First-principles data

RPBE run on orthorhombic Ag2 As1 Cl1 Tl2 in Pmn2_1, [001] axis strained uniaxially by -1% finished: calculated bandgap = 0.00 eV
r²SCAN run on tetragonal K3TaO8 (potassium tantalum oxide) in I-42m, (001) in-plane biaxial strain of -0.8% finished: calculated bandgap = 3.79 eV
GGA-PBE run on orthorhombic Fe2GaO4 (iron gallium oxide) in Imma, (001) in-plane biaxial strain of -1.2% finished: calculated bandgap = 0.00 eV
PBE+U run on cubic TmLi2In intermetallic in Fm-3m, cell parameters taken from TmAu2In finished: calculated bandgap = 0.00 eV
rVV10 run on orthorhombic ordered Sn0.5Ge0.5O in Pmn2_1 finished: calculated bandgap = 1.45 eV
GGA-PBEsol run on tetragonal O5 Sb1 Ta1 in I4mm finished: calculated bandgap = 1.81 eV
LDA run on InScO3 in R32 finished: calculated bandgap = 2.85 eV
r²SCAN run on orthorhombic ZrNbN2 (zirconium niobium nitride) in Amm2 finished: calculated bandgap = 0.00 eV
GGA-PBEsol run on orthorhombic ordered NiGe0.5Si0.5 in Pmc2_1, [100] axis strained uniaxially by -2.4% finished: calculated bandgap = 0.00 eV
HSE03 run on rhombohedral As1 Cu1 F4 in R-3m, cell parameters taken from CuSbF4 finished: calculated bandgap = 1.81 eV
LDA run on CuZnAlAs2 in Pmmm finished: calculated bandgap = 0.00 eV
HSE06@PBE run on monoclinic ordered Hf0.5Zr0.5O2 in Pc, (100) in-plane biaxial strain of +1.5% finished: calculated bandgap = 5.97 eV